We ran HISS+SOC on Ag4LiI5 [#166] and found that its calculated smallest direct gap is 2.531 eV.
We ran LDA on LiCdPTe4 [#82] and found that its calculated VBM–CBM gap is 0.4 eV.
We ran r2SCAN+SOC on InGa3AlSb5 [#160] ((0001) in-plane biaxial strain of +1%) and found that its atomic volume is 31 A^3/atom.
When BaCaO2 [#51] is calculated with rigid-ion Morse (force field), the atomic volume is 18 A^3/atom.